Calculated properties

| Compound | Symmetry | Functional | Remark | Result |
|---|---|---|---|---|
| NaLiAgBi | F-43m | PET-MAD-S 1.6 (machine-learned potential) | - | modulus of rigidity (Hill average) 18.13 GPa; Hill Young's modulus E_H 46.84 GPa; C11 48.09 GPa; C12 32.23 GPa; C44 31.22 GPa; Voigt-Reuss-Hill Poisson ratio ν_VRH 0.292 |
| Ti4Pt4Pb3Si | Amm2 | PET-OMAD-S (machine-learned potential) | - | modulus of rigidity (Hill average) 52.78 GPa; Hill Young's modulus E_H 140.8 GPa; Voigt-Reuss-Hill Poisson ratio ν_VRH 0.334; longitudinal wave speed c_L in a polycrystal 4.277 km s⁻¹; isotropic aggregate V_S 2.138 km s⁻¹; Debye temperature (elastic) 265.6 K |
| ScZr4Cd | Cmmm | DFT (PBEsol) | - | modulus of rigidity (Hill average) 21.86 GPa; Hill Young's modulus E_H 60.41 GPa; Voigt-Reuss-Hill Poisson ratio ν_VRH 0.382; longitudinal wave speed c_L in a polycrystal 4.147 km s⁻¹; isotropic aggregate V_S 1.815 km s⁻¹; Debye temperature (elastic) 218.5 K |
| TaNbMo | I4/mmm | SevenNet-0 (machine-learned potential) | - | modulus of rigidity (Hill average) 23.19 GPa; Hill Young's modulus E_H 67.14 GPa; highest Γ-point phonon frequency of the simulation cell 165.3 cm⁻¹; enthalpy of mixing ΔH_mix from the P4/mmm end members TaMo2 and TaNb2 -50.30 meV atom⁻¹; Voigt-Reuss-Hill Poisson ratio ν_VRH 0.448; longitudinal wave speed c_L in a polycrystal 4.578 km s⁻¹ |
| LiRuSb2O6 | R3 | SevenNet-l3i5 (machine-learned potential) | doubtful: it relaxed to a cell whose proportions differ from the given one's by over 8% | modulus of rigidity (Hill average) 33.49 GPa; Hill Young's modulus E_H 86.84 GPa; C11 151.1 GPa; C12 70.38 GPa; C13 42.85 GPa; C33 76.78 GPa |
| SrMgPO4F | C2/c | DFT (PBEsol) | - | modulus of rigidity (Hill average) 44.89 GPa; Hill Young's modulus E_H 116.2 GPa; Voigt-Reuss-Hill Poisson ratio ν_VRH 0.294; longitudinal wave speed c_L in a polycrystal 6.319 km s⁻¹; isotropic aggregate V_S 3.413 km s⁻¹ |
| Li3HF2 | C2/c | PET-OMAD-S (machine-learned potential) | - | modulus of rigidity (Hill average) 54.45 GPa; Hill Young's modulus E_H 124.1 GPa; highest Γ-point phonon frequency of the simulation cell 1054 cm⁻¹; enthalpy of mixing ΔH_mix from the Fm-3m end members LiF and LiH 13.74 meV atom⁻¹; Voigt-Reuss-Hill Poisson ratio ν_VRH 0.139; longitudinal wave speed c_L in a polycrystal 7.934 km s⁻¹ |
| NbPd3Zn2 | P4/mmm | MACE-MPA-0 (machine-learned potential) | - | modulus of rigidity (Hill average) 61.83 GPa; Hill Young's modulus E_H 163.3 GPa; C11 234.6 GPa; C12 109.6 GPa; C13 123.7 GPa; C33 188.4 GPa |
| Nb11Ni | Immm | SevenNet-0 (machine-learned potential) | - | modulus of rigidity (Hill average) 13.31 GPa; Hill Young's modulus E_H 38.95 GPa; Voigt-Reuss-Hill Poisson ratio ν_VRH 0.464; longitudinal wave speed c_L in a polycrystal 4.815 km s⁻¹; isotropic aggregate V_S 1.255 km s⁻¹; Debye temperature (elastic) 163.7 K |
| ScZrGa | I4mm | PET-OMat-S (machine-learned potential) | - | modulus of rigidity (Hill average) 33.19 GPa; Hill Young's modulus E_H 87.34 GPa; C11 113.9 GPa; C12 46.95 GPa; C13 74.69 GPa; C33 90.60 GPa |
| Nb7Au | P4/mmm | MACE-MPA-0 (machine-learned potential) | - | modulus of rigidity (Hill average) 45.60 GPa; Hill Young's modulus E_H 126.1 GPa; C11 253.5 GPa; C12 141.8 GPa; C13 140.3 GPa; C33 257.1 GPa |
| CaPdAuGa2 | I-4m2 | PET-OMat-S (machine-learned potential) | - | modulus of rigidity (Hill average) 9.41 GPa; Hill Young's modulus E_H 26.93 GPa; C11 92.54 GPa; C12 40.87 GPa; C13 75.92 GPa; C33 92.85 GPa |